Calculated properties

## orthorhombic palladium lead arsenide (Pd₃Pb₂As) (Cmc2₁, no. 36), r2SCAN structure, axes c < b < a
PBEsol + Boltzmann transport with a constant mean free path results
remark: not checked against measurements
orbital MR (B ⊥ I, Bλ = 100 T nm, three-axis average): 2.1 %
orbital MR (B ⊥ I, Bλ = 1000 T nm, three-axis average): 47 %
ordinary (orbital) longitudinal magnetoresistance averaged over three axes at a field–mean-free-path product of 100 T nm: 0.70 %
ordinary (orbital) longitudinal magnetoresistance averaged over three axes at a field–mean-free-path product of 1000 T nm: 13 %

## CsCl-type CaCd, r2SCAN structure
PBEsol + Boltzmann transport with a constant mean free path results
remark: not checked against measurements
orbital MR (B ⊥ I, Bλ = 100 T nm, three-axis average): 1.7 %
orbital MR (B ⊥ I, Bλ = 1000 T nm, three-axis average): 30 %
ordinary (orbital) longitudinal magnetoresistance averaged over three axes at a field–mean-free-path product of 100 T nm: 0.34 %
ordinary (orbital) longitudinal magnetoresistance averaged over three axes at a field–mean-free-path product of 1000 T nm: 5.3 %

## LuIr3B2 (P6/mmm), r2SCAN structure
r²SCAN with spin–orbit coupling + Boltzmann transport with a constant mean free path results
remark: not checked against measurements
orbital MR (B ⊥ I, Bλ = 100 T nm, three-axis average): 1.9 %
orbital MR (B ⊥ I, Bλ = 1000 T nm, three-axis average): 48 %
ordinary (orbital) longitudinal magnetoresistance averaged over three axes at a field–mean-free-path product of 100 T nm: 0.77 %
ordinary (orbital) longitudinal magnetoresistance averaged over three axes at a field–mean-free-path product of 1000 T nm: 13 %

## hexagonal lanthanum rhodium silicide (LaRh₃Si₂) (P6/mmm, no. 191), r2SCAN structure
r²SCAN + Boltzmann transport with a constant mean free path results
remark: not checked against measurements
orbital MR (B ⊥ I, Bλ = 100 T nm, three-axis average): 1.5 %
orbital MR (B ⊥ I, Bλ = 1000 T nm, three-axis average): 27 %
ordinary (orbital) longitudinal magnetoresistance averaged over three axes at a field–mean-free-path product of 100 T nm: 0.68 %
ordinary (orbital) longitudinal magnetoresistance averaged over three axes at a field–mean-free-path product of 1000 T nm: 12 %

## Lu3Ir (Pnma), r2SCAN structure, axes c < a < b
HSE06 + Boltzmann transport with a constant mean free path results
remark: not checked against measurements
orbital MR (B ⊥ I, Bλ = 100 T nm, three-axis average): 4.3 %
orbital MR (B ⊥ I, Bλ = 1000 T nm, three-axis average): 92 %
ordinary (orbital) longitudinal magnetoresistance averaged over three axes at a field–mean-free-path product of 100 T nm: 1.8 %
ordinary (orbital) longitudinal magnetoresistance averaged over three axes at a field–mean-free-path product of 1000 T nm: 30 %

## tetragonal zirconium nickel phosphide (Zr₄NiP) (P4/mcc, no. 124), r2SCAN structure
PBEsol + Boltzmann transport with a constant mean free path results
remark: not checked against measurements
orbital MR (B ⊥ I, Bλ = 100 T nm, three-axis average): 5.2 %
orbital MR (B ⊥ I, Bλ = 1000 T nm, three-axis average): 110 %
ordinary (orbital) longitudinal magnetoresistance averaged over three axes at a field–mean-free-path product of 100 T nm: 2.0 %
ordinary (orbital) longitudinal magnetoresistance averaged over three axes at a field–mean-free-path product of 1000 T nm: 24 %

## hexagonal lutetium silicide (Lu₅Si₃) (P6₃/mcm, no. 193), r2SCAN structure
HSE06 + Boltzmann transport with a constant mean free path results
remark: not checked against measurements
orbital MR (B ⊥ I, Bλ = 100 T nm, three-axis average): 1.8 %
orbital MR (B ⊥ I, Bλ = 1000 T nm, three-axis average): 38 %
ordinary (orbital) longitudinal magnetoresistance averaged over three axes at a field–mean-free-path product of 100 T nm: 0.66 %
ordinary (orbital) longitudinal magnetoresistance averaged over three axes at a field–mean-free-path product of 1000 T nm: 12 %

## W5Si3 (I4/mcm), r2SCAN structure
HSE06 + Boltzmann transport with a constant mean free path results
remark: not checked against measurements
orbital MR (B ⊥ I, Bλ = 100 T nm, three-axis average): 1.8 %
orbital MR (B ⊥ I, Bλ = 1000 T nm, three-axis average): 49 %
ordinary (orbital) longitudinal magnetoresistance averaged over three axes at a field–mean-free-path product of 100 T nm: 0.65 %
ordinary (orbital) longitudinal magnetoresistance averaged over three axes at a field–mean-free-path product of 1000 T nm: 11 %

## orthorhombic lutetium iridium germanide (Lu₃Ir₂Ge₃) (Cmcm, no. 63), r2SCAN structure, axes a < b < c
HSE06 + Boltzmann transport with a constant mean free path results
remark: not checked against measurements
orbital MR (B ⊥ I, Bλ = 100 T nm, three-axis average): 1.4 %
orbital MR (B ⊥ I, Bλ = 1000 T nm, three-axis average): 40 %
ordinary (orbital) longitudinal magnetoresistance averaged over three axes at a field–mean-free-path product of 100 T nm: 0.54 %
ordinary (orbital) longitudinal magnetoresistance averaged over three axes at a field–mean-free-path product of 1000 T nm: 9.0 %

## orthorhombic intermetallic CaAuGa (Pnma, no. 62), r2SCAN structure, axes b < a < c
r²SCAN with spin–orbit coupling + Boltzmann transport with a constant mean free path results
remark: not checked against measurements
orbital MR (B ⊥ I, Bλ = 100 T nm, three-axis average): 2.6 %
orbital MR (B ⊥ I, Bλ = 1000 T nm, three-axis average): 50 %
ordinary (orbital) longitudinal magnetoresistance averaged over three axes at a field–mean-free-path product of 100 T nm: 0.90 %
ordinary (orbital) longitudinal magnetoresistance averaged over three axes at a field–mean-free-path product of 1000 T nm: 17 %

## orthorhombic intermetallic Sr₃In₁₁ (Immm, no. 71), r2SCAN structure, axes a < b < c
r²SCAN + Boltzmann transport with a constant mean free path results
remark: not checked against measurements
orbital MR (B ⊥ I, Bλ = 100 T nm, three-axis average): 6.2 %
orbital MR (B ⊥ I, Bλ = 1000 T nm, three-axis average): 110 %
ordinary (orbital) longitudinal magnetoresistance averaged over three axes at a field–mean-free-path product of 100 T nm: 3.3 %
ordinary (orbital) longitudinal magnetoresistance averaged over three axes at a field–mean-free-path product of 1000 T nm: 42 %

## trigonal tantalum nitride (Ta₂N) (P3̄m1, no. 164), r2SCAN structure
HSE06 + Boltzmann transport with a constant mean free path results
remark: not checked against measurements
orbital MR (B ⊥ I, Bλ = 100 T nm, three-axis average): 1.4 %
orbital MR (B ⊥ I, Bλ = 1000 T nm, three-axis average): 31 %
ordinary (orbital) longitudinal magnetoresistance averaged over three axes at a field–mean-free-path product of 100 T nm: 0.64 %
ordinary (orbital) longitudinal magnetoresistance averaged over three axes at a field–mean-free-path product of 1000 T nm: 14 %